First-principles data

| Compound | Symmetry | System | Theory | CBM deformation potential E<sub>def</sub> [eV] |
|---|---|---|---|---|
| lutetium gold oxide LuAu<sub>3</sub>O<sub>6</sub> | C2/m | temperature: 900, bands: hse06, carriers: electrons, doping: 19 | strained cells' levels (r2SCAN, without spin-orbit coupling) | 4.0 |